{"compound": "rhombohedral F4 La2 Se1", "space_group": "R-3m", "method": "HSE06", "calculated band gap [eV]": 4.26}
{"compound": "orthorhombic Be1 Li2 O4 Si1", "space_group": "C2221", "method": "HSE06", "calculated band gap [eV]": 7.73}
{"compound": "trigonal Pt1 S2", "space_group": "P-3m1", "method": "HSE06", "calculated band gap [eV]": 2.36, "experiment": "Pt1 S2 (phase not stated): band gap = 1.03 eV (indirect)"}
{"compound": "orthorhombic Ag1 In1 S1 Se1", "space_group": "I212121", "method": "HSE06", "calculated band gap [eV]": 1.22}